| formula | system | method | remark | quadrupole coupling C_Q of ¹⁷O [MHz] | field-gradient asymmetry η |
|---|---|---|---|---|---|
| amorphous InGaZnO4 (cooled at 270 K/ps) | O atom (bonded to 2 In, 1 Ga and 1 Zn; to 1 In, 1 Ga and 1 Zn without the defect; 2.89 Å from the defect) at an O vacancy holding one H (charge +1; as H on metal; the missing O was bonded to 2 In and 2 Ga; nearest metals Ga at 1.9 Å, In at 2.2 Å, Ga at 2.6 Å, In at 2.8 Å and In at 3.5 Å) | r²SCAN | such values missed their lab check; a learned potential made the glass | -3.58 | 0.64 |